Relaxed structures from a DFT study of interstitial H in amorphous In-Si oxide (In:Si = 14:1)

They can include metastable forms and reference structures, such as a clean host or a free molecule. Learned potentials proposed many of the starting structures, and made any amorphous part.

A periodic cell (HIn56O92Si4, charge -1), relaxed in r2SCAN:
153
Lattice="12.6 0 0 0 12.6 0 0 0 12.6" pbc="T T T"
O 3.629 5.622 0.051
In 6.985 11.568 0.209
In 5.695 6.172 0.335
O 1.426 11.531 0.315
In 10.276 2.128 0.426
O 0.41 5.47 0.378
Si 11.74 6.509 0.459
O 8.612 3.302 0.639
O 4.707 1.739 0.665
In 6.84 2.323 0.791
O 7.797 6.76 0.753
In 1.162 9.287 0.792
O 5.308 8.26 0.872
O 10.54 0.102 1.022
O 11.76 10.229 0.974
O 2.515 3.386 1.231
O 8.603 10.295 1.226
O 7.742 0.514 1.336
In 0.418 3.468 1.409
In 3.464 11.828 1.378
In 9.244 5.059 1.476
In 12.492 12.324 1.601
In 7.429 8.595 1.801
O 10.921 3.62 2.009
O 11.394 6.904 2.018
O 2.386 7.081 2.133
O 2.875 9.905 2.058
O 5.51 11.317 2.054
In 3.079 5.102 2.311
O 5.041 6.026 2.394
In 10.945 9.057 2.487
O 0.149 1.666 2.611
In 9.104 12.205 2.588
In 4.167 8.168 2.662
O 3.047 0.668 2.792
In 4.556 2.062 2.784
O 6.57 3.058 2.881
O 0.41 8.842 2.87
In 0.594 6.782 3.236
O 9.089 8.318 3.225
O 1.139 4.763 3.286
O 8.413 5.391 3.339
O 0.558 11.653 3.427
O 6.127 8.566 3.459
O 10.454 10.817 3.521
In 6.309 4.981 3.638
Si 6.04 11.708 3.553
O 5.975 0.724 3.74
O 9.273 1.359 3.781
In 11.075 2.37 3.839
O 4.117 3.859 3.783
O 7.568 11.212 3.768
In 1.843 10.002 4.01
In 1.464 0.912 4.208
H 11.321 6.21 4.387
In 9.604 6.645 4.532
O 3.39 8.524 4.62
In 7.444 1.99 4.698
In 8.925 9.838 4.777
O 5.104 11.1 4.762
O 11.58 3.883 5.098
O 2.538 11.769 5.088
O 12.121 0.921 5.233
In 11.592 11.455 5.238
O 1.036 6.844 5.307
O 1.853 2.658 5.401
O 6.331 6.094 5.364
In 0.916 4.604 5.515
In 5.994 8.227 5.481
O 0.474 9.904 5.642
O 10.389 8.402 5.678
In 3.801 3.325 5.802
Si 4.023 11.86 5.756
O 9.592 11.442 5.922
O 5.953 3.197 6.002
O 8.629 3.371 5.976
O 4.43 0.766 6.115
In 2.975 7.301 6.308
O 7.65 9.207 6.314
O 9.03 6.16 6.539
In 12.387 8.045 6.546
O 7.397 0.812 6.597
O 2.874 5.17 6.664
In 10.509 4.416 6.772
In 7.239 4.852 6.806
O 3.807 10.832 7.016
O 4.847 7.84 7.122
In 12.535 1.239 7.317
O 12.348 5.414 7.264
In 1.557 10.858 7.329
In 8.085 11.461 7.299
O 12.1 11.649 7.354
O 1.806 0.365 7.528
O 1.763 8.551 7.539
In 5.678 1.61 7.644
In 9.268 8.102 7.636
In 8.888 2.047 7.659
O 10.915 2.437 7.7
O 3.873 2.875 7.859
O 11.335 8.431 8.249
O 9.157 4.292 8.425
O 5.955 5.12 8.509
O 9.285 10.102 8.529
O 9.271 0.194 8.621
O 0.771 2.768 8.803
O 6.671 11.156 8.805
In 2.591 1.617 8.94
In 3.734 4.701 8.86
In 4.604 10.981 8.891
In 10.894 11.374 9.007
O 4.551 0.448 9.11
O 7.199 2.328 9.066
In 0.483 4.955 9.136
In 5.616 7.306 9.052
O 7.634 7.946 9.12
O 3.6 6.68 9.439
O 2.162 10.629 9.439
In 2.386 8.455 9.538
O 10.003 6.547 9.681
O 12.249 0.293 9.797
Si 9.781 4.929 9.791
O 4.52 9.132 9.807
O 0.738 6.998 9.994
O 11.275 4.327 10.092
In 7.863 9.873 10.071
In 11.823 2.259 10.306
In 6.583 4.115 10.347
In 11.46 8.153 10.299
In 8.258 0.819 10.351
O 4.584 3.104 10.369
O 2.138 4.559 10.392
O 11.788 10.345 10.669
O 8.531 4.79 10.836
In 1.13 11.849 10.83
O 2.471 0.954 10.915
O 6.287 6.462 10.943
O 9.849 1.935 10.971
In 4.573 0.824 11.211
In 8.389 6.953 11.238
O 8.727 11.548 11.206
O 9.528 8.744 11.26
O 6.611 0.827 11.587
In 1.963 6.325 11.663
O 6.619 9.824 11.742
O 2.487 8.529 11.823
In 4.563 9.366 11.898
O 4.335 11.466 12.107
In 3.751 3.561 12.19
O 12.3 7.863 12.337
In 10.198 10.552 12.256
O 12.296 2.298 12.373
O 5.977 4.08 12.457
O 10.346 5.954 12.486

A periodic cell (HIn56O92Si4, charge -1), relaxed in HSE06:
153
Lattice="12.6 0 0 0 12.6 0 0 0 12.6" pbc="T T T"
In 7.042 11.557 0.212
In 5.683 6.2 0.299
O 1.378 11.534 0.325
In 10.307 2.147 0.449
O 0.409 5.49 0.383
Si 11.741 6.524 0.492
O 4.739 1.781 0.666
O 8.629 3.283 0.674
O 7.77 6.757 0.746
In 6.856 2.325 0.795
O 5.302 8.29 0.838
In 1.129 9.311 0.767
O 11.715 10.234 0.985
O 10.539 0.17 1.118
O 2.517 3.434 1.2
O 8.563 10.257 1.197
O 7.724 0.504 1.357
In 0.434 3.483 1.43
In 3.449 11.813 1.414
In 9.252 5.033 1.5
In 12.473 12.33 1.62
In 7.434 8.561 1.817
O 10.938 3.622 2.024
O 2.853 9.9 2.042
O 11.443 6.924 2.056
O 2.417 7.056 2.133
O 5.488 11.339 2.073
In 3.097 5.092 2.321
O 5.048 6.014 2.352
In 10.971 9.07 2.532
O 0.167 1.681 2.626
In 4.156 8.18 2.634
In 9.101 12.242 2.619
O 3.049 0.702 2.76
In 4.592 2.046 2.795
O 6.593 3.046 2.897
O 0.432 8.859 2.86
In 0.645 6.805 3.236
O 9.103 8.327 3.214
O 1.159 4.783 3.296
O 8.405 5.427 3.321
O 6.107 8.528 3.445
O 0.572 11.665 3.419
O 10.454 10.837 3.528
In 6.321 4.982 3.584
Si 6.038 11.71 3.564
O 7.567 11.206 3.749
O 5.983 0.723 3.776
O 9.276 1.376 3.82
In 11.091 2.358 3.838
O 4.139 3.842 3.765
In 1.84 10.024 4.011
In 1.482 0.922 4.201
H 11.285 6.134 4.415
In 9.611 6.656 4.525
O 3.328 8.518 4.581
In 7.448 1.999 4.731
In 8.923 9.848 4.76
O 5.127 11.095 4.786
O 2.575 11.792 5.045
O 11.592 3.852 5.098
O 12.148 0.905 5.233
O 6.32 6.046 5.329
O 0.988 6.862 5.311
In 11.58 11.473 5.261
O 1.886 2.667 5.383
In 0.914 4.599 5.504
In 6.03 8.159 5.458
O 10.417 8.432 5.616
O 0.476 9.961 5.66
In 3.808 3.376 5.8
Si 4.03 11.849 5.764
O 9.576 11.446 5.902
O 5.936 3.181 6.028
O 8.604 3.392 5.998
O 4.455 0.73 6.168
In 2.957 7.326 6.293
O 7.687 9.114 6.253
O 9.025 6.166 6.521
In 12.373 8.096 6.518
O 7.42 0.846 6.629
O 2.875 5.194 6.604
In 10.509 4.412 6.751
In 7.23 4.858 6.788
O 3.761 10.826 7.019
O 4.849 7.83 7.071
In 12.522 1.247 7.308
O 12.368 5.327 7.261
In 8.141 11.522 7.322
In 1.53 10.871 7.369
O 12.068 11.67 7.396
O 1.779 0.363 7.543
O 1.743 8.553 7.536
O 10.897 2.426 7.639
In 9.235 8.121 7.581
In 5.679 1.624 7.657
In 8.881 2.084 7.696
O 3.857 2.892 7.861
O 11.278 8.297 8.209
O 9.192 4.296 8.429
O 5.97 5.125 8.494
O 9.303 10.116 8.512
O 9.284 0.223 8.658
O 6.693 11.114 8.731
O 0.747 2.712 8.836
In 4.651 10.972 8.842
In 2.599 1.616 8.922
In 3.744 4.708 8.875
In 5.615 7.317 9.02
O 4.573 0.431 9.126
O 7.203 2.325 9.092
In 0.463 4.933 9.133
O 7.617 7.961 9.063
In 10.891 11.392 9.069
O 3.614 6.696 9.38
In 2.369 8.447 9.534
O 2.093 10.607 9.454
Si 9.795 4.894 9.816
O 10.005 6.508 9.766
O 4.486 9.153 9.788
O 12.241 0.241 9.931
O 0.729 7 10
In 7.865 9.859 10.042
O 11.286 4.29 10.111
In 6.586 4.126 10.337
O 2.123 4.59 10.333
In 11.435 8.117 10.269
In 8.288 0.828 10.393
In 11.864 2.231 10.361
O 4.594 3.152 10.37
O 11.706 10.248 10.652
O 8.537 4.74 10.845
O 2.505 0.985 10.896
O 6.307 6.462 10.912
In 1.211 11.88 10.858
O 9.882 1.924 11.006
In 4.587 0.802 11.224
O 9.451 8.707 11.238
O 8.76 11.532 11.204
In 8.391 6.904 11.253
O 6.621 0.81 11.594
O 6.54 9.946 11.645
In 1.944 6.311 11.656
O 2.464 8.528 11.821
In 4.528 9.405 11.881
O 4.208 11.481 12.115
In 3.82 3.573 12.217
In 10.172 10.442 12.239
O 12.258 7.874 12.342
O 12.316 2.319 12.406
O 6.01 4.097 12.456
O 3.641 5.636 12.589
O 10.339 5.955 12.558

A periodic cell (HIn56O92Si4, charge +1), relaxed in r2SCAN:
153
Lattice="12.6 0 0 0 12.6 0 0 0 12.6" pbc="T T T"
O 10.348 5.928 0.006
O 6.754 4.332 0.079
In 5.615 6.175 0.229
O 1.385 11.476 0.336
In 6.748 11.634 0.339
In 10.604 2.112 0.494
O 0.421 5.375 0.478
O 7.721 6.967 0.54
O 4.777 1.876 0.599
Si 11.746 6.416 0.615
O 5.279 8.295 0.75
In 6.829 2.341 0.767
In 1.144 9.202 0.849
O 10.563 0.049 0.986
In 8.759 5.158 1.09
O 11.711 10.081 1.113
O 8.455 10.457 1.138
O 8.799 3.015 1.2
O 2.579 3.274 1.313
In 3.39 11.821 1.397
O 7.583 0.533 1.451
In 0.528 3.408 1.589
In 7.363 8.704 1.671
In 12.439 12.141 1.736
O 2.412 7.074 1.876
O 11.099 3.499 2.058
O 2.874 9.903 2.065
H 8.877 2.776 2.151
In 3.174 5.077 2.207
O 11.502 6.822 2.192
O 5.425 11.335 2.153
O 5.059 6.086 2.325
In 9.093 12.268 2.54
In 4.151 8.19 2.563
O 3.015 0.703 2.738
O 0.165 1.517 2.652
In 4.509 2.102 2.715
In 11.056 8.9 2.847
O 6.581 3.019 2.877
O 0.558 8.815 2.936
O 8.337 5.423 3.104
O 8.944 8.418 3.084
In 0.778 6.76 3.203
O 1.318 4.757 3.305
O 6.083 8.658 3.349
O 10.456 10.875 3.494
In 6.265 4.945 3.562
O 0.575 11.58 3.55
Si 5.996 11.765 3.628
O 9.254 1.493 3.679
O 5.84 0.766 3.843
O 4.196 3.909 3.781
O 7.556 11.345 3.785
In 11.139 2.39 3.908
In 1.92 9.981 4.095
In 1.495 0.87 4.24
In 8.974 6.816 4.528
O 3.439 8.431 4.591
In 8.857 9.928 4.641
In 7.415 2.022 4.697
O 10.774 8.096 4.941
O 5.21 11.066 4.907
O 11.618 4.087 4.978
O 2.658 11.787 5.036
O 6.68 6.175 5.185
O 12.12 0.932 5.28
O 1.096 6.812 5.269
In 5.938 8.26 5.335
In 11.609 11.455 5.275
O 1.917 2.627 5.392
In 1.005 4.592 5.513
O 0.491 9.92 5.709
In 3.842 3.317 5.82
Si 4.066 11.835 5.84
O 8.651 3.462 5.94
O 9.588 11.369 5.899
O 5.966 3.237 6.02
O 7.931 8.663 5.988
O 4.48 0.712 6.287
In 2.995 7.269 6.364
In 12.384 7.976 6.438
O 9.177 6.196 6.539
O 7.462 0.933 6.608
O 2.921 5.138 6.626
In 10.578 4.511 6.713
In 7.273 4.886 6.768
O 4.933 7.821 7.018
O 3.741 10.783 7.057
O 12.435 5.451 7.247
In 8.197 11.668 7.331
In 12.496 1.211 7.374
In 1.495 10.817 7.422
O 1.776 0.325 7.535
O 12.028 11.651 7.451
O 10.962 2.542 7.583
O 1.752 8.528 7.558
In 5.739 1.652 7.714
In 8.928 2.21 7.679
In 9.233 8.062 7.707
O 3.921 2.873 7.93
O 11.283 8.361 8.116
O 9.231 4.349 8.447
O 9.277 10.127 8.426
O 6.058 5.164 8.454
O 9.363 0.353 8.607
O 6.697 11.167 8.677
O 0.811 2.762 8.816
In 2.608 1.559 8.914
In 3.866 4.679 8.947
In 4.637 11 8.875
In 5.614 7.327 8.968
O 7.272 2.372 9.129
In 0.56 4.991 9.106
O 7.618 8.017 9.15
O 4.573 0.457 9.179
O 3.596 6.687 9.202
In 10.828 11.405 9.169
In 2.389 8.425 9.549
O 2.186 10.649 9.507
O 10.026 6.595 9.669
Si 9.877 4.966 9.807
O 4.528 9.132 9.762
O 12.268 0.304 9.912
O 0.76 7 10.026
In 7.918 10.007 10.039
O 11.373 4.39 10.104
In 11.505 8.122 10.278
In 8.448 0.901 10.425
In 11.968 2.324 10.375
In 6.71 4.212 10.375
O 2.149 4.609 10.434
O 4.78 3.361 10.537
O 11.894 10.244 10.676
O 6.239 6.41 10.839
O 8.664 4.841 10.903
O 9.191 11.568 10.908
In 0.981 11.654 10.893
O 2.656 1.422 11.02
O 9.952 2.11 11.106
In 8.33 7.066 11.079
In 4.71 0.941 11.224
O 9.559 8.782 11.207
O 6.756 0.822 11.586
O 6.614 10.005 11.645
In 1.894 6.38 11.839
O 2.5 8.541 11.801
In 4.548 9.452 11.828
In 3.158 3.364 11.934
O 4.403 11.571 12.171
O 12.56 2.336 12.37
O 12.356 7.733 12.416
In 10.177 10.477 12.379
O 3.632 5.424 12.579

A periodic cell (HIn56O92Si4, charge +1), relaxed in HSE06:
153
Lattice="12.6 0 0 0 12.6 0 0 0 12.6" pbc="T T T"
O 10.347 5.928 0.038
O 6.771 4.361 0.099
In 5.607 6.197 0.206
O 1.35 11.442 0.336
In 6.757 11.637 0.351
In 10.601 2.108 0.522
O 0.418 5.379 0.478
O 7.706 6.995 0.516
O 4.814 1.926 0.609
Si 11.748 6.418 0.629
O 5.274 8.323 0.738
In 6.854 2.361 0.78
In 1.135 9.195 0.856
O 10.561 0.066 1.036
In 8.726 5.188 1.069
O 11.674 10.075 1.102
O 8.417 10.431 1.128
O 8.815 3.053 1.209
O 2.574 3.317 1.279
O 7.611 0.541 1.434
In 3.379 11.804 1.424
In 0.537 3.401 1.587
In 7.353 8.687 1.695
In 12.429 12.134 1.741
O 2.417 7.069 1.897
O 11.123 3.463 2.08
O 2.866 9.9 2.065
H 8.891 2.842 2.159
In 3.175 5.079 2.208
O 11.521 6.834 2.202
O 5.432 11.357 2.159
O 5.059 6.084 2.299
In 4.138 8.192 2.555
In 9.091 12.29 2.563
O 3.038 0.716 2.722
O 0.19 1.508 2.658
In 4.546 2.093 2.719
In 11.059 8.913 2.842
O 6.622 3.022 2.903
O 0.554 8.825 2.926
O 8.335 5.472 3.082
O 8.948 8.425 3.084
In 0.788 6.771 3.212
O 1.327 4.773 3.307
O 6.061 8.632 3.355
In 6.276 4.954 3.52
O 10.455 10.884 3.501
O 0.584 11.582 3.539
Si 6.001 11.772 3.636
O 9.272 1.48 3.727
O 4.22 3.895 3.754
O 7.557 11.337 3.785
O 5.866 0.773 3.852
In 11.162 2.372 3.916
In 1.909 9.99 4.095
In 1.515 0.876 4.226
In 9.023 6.815 4.515
O 3.374 8.427 4.56
In 8.866 9.927 4.632
In 7.43 2.026 4.721
O 10.778 8.119 4.922
O 5.206 11.079 4.905
O 11.617 4.067 4.982
O 2.664 11.799 5.026
O 6.659 6.133 5.173
O 12.154 0.921 5.282
O 1.042 6.815 5.277
In 5.982 8.198 5.328
In 11.605 11.474 5.28
O 1.944 2.632 5.371
In 1.002 4.587 5.502
O 0.487 9.961 5.72
In 3.846 3.354 5.81
Si 4.062 11.837 5.842
O 9.594 11.34 5.906
O 5.949 3.219 6.044
O 8.63 3.459 5.965
O 7.959 8.628 5.951
O 4.492 0.694 6.315
In 2.984 7.281 6.335
In 12.382 8.028 6.415
O 2.928 5.162 6.541
O 9.19 6.181 6.513
O 7.468 0.941 6.628
In 10.588 4.488 6.716
In 7.264 4.877 6.747
O 4.932 7.829 6.984
O 3.721 10.793 7.061
O 12.464 5.344 7.266
In 8.22 11.688 7.332
In 12.499 1.212 7.376
In 1.485 10.831 7.441
O 10.94 2.503 7.53
O 1.748 8.52 7.537
O 12.017 11.67 7.471
O 1.766 0.326 7.584
In 5.73 1.666 7.719
In 8.918 2.216 7.702
In 9.222 8.061 7.681
O 3.901 2.894 7.937
O 11.261 8.297 8.087
O 6.086 5.188 8.436
O 9.287 10.126 8.425
O 9.267 4.344 8.457
O 9.345 0.357 8.636
O 6.717 11.12 8.62
In 4.683 11 8.836
In 2.616 1.567 8.933
O 0.78 2.709 8.865
In 5.614 7.341 8.94
In 3.893 4.691 8.967
O 7.27 2.377 9.135
In 0.551 4.949 9.13
O 7.619 8.017 9.122
O 4.59 0.442 9.204
O 3.613 6.695 9.157
In 10.81 11.413 9.178
In 2.385 8.403 9.527
O 2.104 10.592 9.506
O 10.04 6.577 9.703
O 4.508 9.154 9.749
Si 9.895 4.951 9.824
O 12.239 0.251 9.997
O 0.755 6.993 10.025
In 7.919 10.004 10.023
O 11.376 4.356 10.132
In 11.496 8.094 10.257
In 11.973 2.279 10.424
In 6.731 4.233 10.354
O 2.162 4.628 10.415
In 8.448 0.897 10.453
O 4.813 3.453 10.531
O 11.837 10.186 10.655
O 6.245 6.427 10.821
O 8.665 4.84 10.901
In 0.907 11.529 10.905
O 9.181 11.557 10.921
O 2.729 1.518 11.02
O 9.953 2.085 11.138
In 8.319 7.063 11.056
O 9.523 8.771 11.191
In 4.71 0.915 11.259
O 6.751 0.829 11.595
O 6.566 10.094 11.579
In 1.873 6.388 11.837
O 2.491 8.54 11.798
In 4.535 9.472 11.814
In 3.207 3.414 11.927
O 4.358 11.578 12.2
O 12.545 2.325 12.4
O 12.357 7.729 12.423
In 10.132 10.431 12.381
O 3.627 5.469 12.561

A periodic cell (HIn56O92Si4, charge +1), relaxed in r2SCAN:
153
Lattice="12.6 0 0 0 12.6 0 0 0 12.6" pbc="T T T"
O 3.641 5.664 0.082
In 5.72 6.198 0.329
O 1.361 11.512 0.314
In 6.741 11.629 0.307
In 10.274 2.165 0.416
O 0.423 5.431 0.355
Si 11.778 6.5 0.5
O 4.718 1.78 0.596
O 8.623 3.359 0.634
O 7.806 6.784 0.749
In 6.84 2.397 0.776
In 1.103 9.323 0.757
O 5.316 8.305 0.861
O 10.513 0.127 0.98
O 11.669 10.174 1.079
O 8.443 10.435 1.17
O 7.657 0.579 1.33
In 0.441 3.412 1.331
O 2.556 3.41 1.259
In 3.367 11.836 1.373
In 9.317 5.087 1.5
In 12.423 12.282 1.634
In 7.395 8.646 1.702
O 10.94 3.609 2
O 2.882 9.895 2.036
O 11.45 6.825 2.08
O 5.411 11.387 2.114
In 3.188 5.118 2.273
O 2.423 6.988 2.304
O 5.124 6.08 2.401
In 9.083 12.281 2.504
O 0.112 1.658 2.614
O 2.947 0.731 2.71
In 4.469 2.111 2.692
In 4.176 8.21 2.67
O 0.54 8.856 2.818
In 11.049 8.973 2.762
O 6.56 3.068 2.853
O 9.011 8.422 3.127
O 0.862 4.716 3.209
O 8.476 5.408 3.35
In 0.595 6.843 3.345
O 6.154 8.67 3.449
O 10.398 10.86 3.511
O 0.511 11.639 3.46
In 6.363 4.964 3.603
Si 5.943 11.822 3.591
H 0.013 4.447 3.657
O 5.82 0.827 3.781
O 9.257 1.376 3.786
O 4.103 3.888 3.774
O 7.507 11.438 3.763
In 11.058 2.378 3.861
In 1.877 10.028 4.019
In 1.423 0.914 4.205
In 9.21 6.867 4.609
O 3.424 8.539 4.644
In 8.709 9.983 4.573
In 7.419 2.007 4.68
O 11.164 7.745 4.728
O 5.136 11.141 4.844
O 11.663 4.066 4.949
O 2.57 11.82 5.006
In 11.564 11.452 5.242
O 12.083 0.934 5.255
O 6.516 6.063 5.324
O 1.192 6.68 5.33
O 1.886 2.679 5.371
In 6.04 8.138 5.415
O 0.469 9.892 5.643
In 3.862 3.241 5.791
In 1.035 4.561 5.789
Si 3.993 11.885 5.785
O 8.658 3.415 5.934
O 8.085 8.527 5.918
O 9.555 11.25 5.926
O 5.983 3.195 6.007
O 4.402 0.783 6.181
In 3.064 7.297 6.342
In 12.465 7.937 6.463
O 7.425 0.865 6.587
O 9.221 6.157 6.573
In 10.558 4.447 6.698
O 2.993 5.139 6.716
In 7.276 4.818 6.832
O 3.714 10.832 7.007
O 4.958 7.864 7.094
O 12.399 5.385 7.329
In 8.168 11.6 7.346
In 12.451 1.147 7.386
In 1.478 10.812 7.362
O 11.996 11.597 7.392
O 1.744 0.325 7.487
O 1.768 8.499 7.523
O 10.936 2.5 7.572
In 5.701 1.601 7.683
In 8.9 2.139 7.665
In 9.244 7.977 7.801
O 3.877 2.837 7.866
O 11.303 8.342 8.087
O 9.171 4.3 8.399
O 5.988 5.121 8.502
O 9.267 10.06 8.46
O 9.323 0.287 8.584
O 6.671 11.07 8.667
O 0.783 2.762 8.827
In 4.603 10.95 8.84
In 2.583 1.552 8.891
In 3.759 4.67 8.852
O 4.565 0.409 9.102
O 7.219 2.336 9.081
In 5.615 7.295 9.063
In 10.815 11.361 9.146
In 0.508 4.932 9.222
O 7.61 7.954 9.15
O 3.598 6.675 9.336
O 2.155 10.598 9.43
In 2.386 8.438 9.534
O 10.012 6.556 9.638
O 12.23 0.286 9.778
Si 9.793 4.929 9.77
O 4.519 9.123 9.796
O 0.734 6.993 9.991
O 11.276 4.327 10.101
In 7.877 9.904 10.054
In 11.849 2.253 10.322
In 6.604 4.124 10.346
In 11.495 8.149 10.252
In 8.314 0.817 10.376
O 4.614 3.096 10.355
O 2.191 4.578 10.462
O 11.883 10.264 10.662
O 8.55 4.812 10.82
In 1.104 11.81 10.811
O 2.461 0.902 10.874
O 6.294 6.469 10.94
O 9.093 11.516 10.908
O 9.857 2.001 10.957
In 4.57 0.842 11.183
O 9.549 8.724 11.234
In 8.412 6.944 11.264
O 6.626 0.739 11.529
In 1.945 6.362 11.71
O 6.62 9.926 11.696
O 2.495 8.531 11.824
In 4.558 9.388 11.875
In 3.732 3.61 12.139
O 4.379 11.494 12.17
In 10.15 10.479 12.337
O 12.31 2.249 12.36
O 5.971 4.116 12.438
O 12.359 7.84 12.364
O 10.371 5.997 12.502

A periodic cell (HIn56O92Si4, charge +1), relaxed in HSE06:
153
Lattice="12.6 0 0 0 12.6 0 0 0 12.6" pbc="T T T"
O 3.662 5.662 0.039
In 5.725 6.218 0.296
O 1.333 11.506 0.315
In 6.741 11.62 0.314
In 10.292 2.171 0.434
O 0.438 5.458 0.357
Si 11.792 6.517 0.523
O 4.75 1.82 0.611
O 8.641 3.348 0.675
In 1.084 9.333 0.739
In 6.859 2.402 0.788
O 7.794 6.791 0.75
O 5.313 8.324 0.846
O 10.513 0.167 1.04
O 11.638 10.176 1.086
O 2.548 3.444 1.217
O 8.414 10.41 1.15
O 7.642 0.567 1.339
In 0.453 3.421 1.334
In 3.36 11.822 1.398
In 9.349 5.067 1.52
In 12.407 12.272 1.646
In 7.393 8.629 1.726
O 10.961 3.609 2.009
O 2.869 9.893 2.027
O 11.498 6.838 2.11
O 5.408 11.391 2.132
In 3.241 5.093 2.252
O 2.482 6.953 2.299
O 5.158 6.046 2.36
In 9.072 12.291 2.516
O 0.125 1.662 2.615
O 2.966 0.746 2.692
In 4.52 2.079 2.718
In 4.17 8.225 2.657
O 0.554 8.859 2.807
In 11.064 8.983 2.784
O 6.591 3.061 2.881
O 9.015 8.434 3.123
O 0.856 4.722 3.219
O 8.508 5.443 3.344
In 0.675 6.852 3.311
O 6.127 8.616 3.453
O 10.407 10.878 3.517
O 0.525 11.65 3.452
H 12.587 4.479 3.626
In 6.415 4.976 3.559
Si 5.955 11.807 3.606
O 5.858 0.812 3.804
O 9.267 1.377 3.805
O 4.108 3.854 3.753
O 7.513 11.396 3.759
In 11.075 2.365 3.859
In 1.869 10.049 4.017
In 1.44 0.929 4.19
In 9.232 6.887 4.615
O 3.346 8.534 4.607
In 8.747 9.979 4.579
In 7.435 2.003 4.71
O 11.099 7.876 4.767
O 11.638 4.057 4.943
O 5.143 11.139 4.859
O 2.589 11.84 4.98
O 12.111 0.933 5.252
O 6.513 6.023 5.306
O 1.127 6.693 5.325
In 11.56 11.478 5.255
O 1.894 2.698 5.357
In 6.078 8.09 5.416
O 0.473 9.948 5.657
In 3.854 3.285 5.792
In 1.013 4.564 5.761
Si 3.993 11.887 5.785
O 8.096 8.517 5.896
O 9.559 11.252 5.927
O 5.958 3.179 6.037
O 8.626 3.412 5.958
O 4.41 0.772 6.198
In 3.039 7.314 6.317
In 12.455 8.007 6.436
O 7.433 0.871 6.611
O 9.221 6.147 6.561
In 10.545 4.429 6.694
O 2.983 5.162 6.676
In 7.256 4.805 6.826
O 3.688 10.845 7.011
O 4.948 7.842 7.052
O 12.401 5.298 7.331
In 12.446 1.159 7.385
In 1.462 10.837 7.389
In 8.199 11.615 7.356
O 11.981 11.626 7.415
O 1.729 0.335 7.509
O 10.908 2.474 7.528
O 1.758 8.496 7.509
In 5.69 1.613 7.682
In 8.885 2.142 7.693
In 9.237 7.974 7.786
O 3.85 2.852 7.87
O 11.288 8.28 8.072
O 9.177 4.297 8.404
O 5.989 5.122 8.501
O 9.287 10.06 8.463
O 9.314 0.293 8.617
O 6.695 11.033 8.62
In 3.753 4.686 8.845
In 4.654 10.95 8.797
In 2.58 1.557 8.897
O 0.75 2.717 8.861
In 5.611 7.307 9.045
O 4.585 0.397 9.107
O 7.211 2.331 9.094
O 7.589 7.973 9.087
In 0.485 4.913 9.22
In 10.812 11.365 9.174
O 3.612 6.69 9.319
O 2.069 10.568 9.436
In 2.372 8.433 9.521
O 10.002 6.544 9.666
Si 9.791 4.919 9.776
O 4.488 9.151 9.777
O 12.211 0.258 9.855
O 0.725 6.994 9.996
In 7.881 9.89 10.037
O 11.267 4.309 10.107
In 11.486 8.135 10.237
In 6.607 4.117 10.329
In 8.322 0.804 10.407
In 11.847 2.233 10.352
O 4.61 3.105 10.359
O 2.182 4.601 10.403
O 11.828 10.221 10.666
O 8.55 4.796 10.823
In 1.115 11.812 10.823
O 2.485 0.881 10.86
O 6.318 6.499 10.922
O 9.085 11.497 10.925
O 9.86 1.981 10.989
In 4.579 0.828 11.187
O 9.508 8.699 11.222
In 8.418 6.917 11.286
O 6.626 0.73 11.536
O 6.575 9.99 11.632
In 1.954 6.347 11.688
O 2.49 8.522 11.822
In 4.545 9.407 11.859
In 3.795 3.609 12.158
O 4.352 11.506 12.2
In 10.129 10.416 12.326
O 12.308 2.281 12.371
O 6.009 4.125 12.418
O 12.335 7.859 12.374
O 10.378 6.003 12.553
